First-principles data

SrFe2O6 (space group P-31m) / r2SCAN+rVV10 (remark: doubtful) / average electron effective mass 1.76 m0